When V_Ge[0] in CaIrO3-type MnGeO3 (30-atom supercell) is calculated with LDA+U (remark: not the ground state), the total magnetic moment per cell is 26 Bohr magnetons and the largest local spin magnetic moment μ_spin is 4.663 Bohr magnetons.
We ran DFT (PBEsol) on N_O (site 1 of 3) in FeSeO3F [P2_1/c, No. 14] (1 in every 24 substituted) (remark: not the ground state) and found that its total magnetic moment per cell is 39 Bohr magnetons and its largest local spin magnetic moment μ_spin is 3.887 Bohr magnetons.
We ran SCAN+rVV10 on Ti_V[0] in VTiTaO6 [P4_2nm, No. 102] (36-atom supercell) and found that its total magnetic moment per cell is 7 Bohr magnetons and its largest local spin magnetic moment μ_spin is 2.017 Bohr magnetons.
When a neutral H interstitial in CuPbAsS3 [Pmn21] (24-atom cell) is calculated with rev-vdW-DF2, the total magnetic moment per cell is 0.999 Bohr magnetons and the largest local spin magnetic moment μ_spin is 0.282 Bohr magnetons.
When W_Ti in γ′-TiCo3 (1 in every 8 substituted) is calculated with optB88-vdW (remark: doubtful), the total magnetic moment per cell is 0.002 Bohr magnetons.
We ran DFT (PBEsol) on As_S (next to 1 Th) in Cs2BaThS4 [P2/m, No. 10] (25% As substitution) (remark: doubtful: the moment doesn't fit the electron count, so bands are partly filled on this k-mesh) and found that its total magnetic moment per cell is 0.600 Bohr magnetons and its largest local spin magnetic moment μ_spin is 0.340 Bohr magnetons.
When V_In[0] (site 2 of 4) in In4Ga2P5As [Pm, No. 6] (24-atom supercell) is calculated with HSE06 hybrid DFT (remark: doubtful), the total magnetic moment per cell is 0.500 Bohr magnetons and the largest local spin magnetic moment μ_spin is 0.073 Bohr magnetons.
When Mn_Ag in AgCuFe2O4 [P-6m2, No. 187] (1 in every 4 substituted) is calculated with r2SCAN+rVV10, the total magnetic moment per cell is 44 Bohr magnetons and the largest local spin magnetic moment μ_spin is 4.032 Bohr magnetons.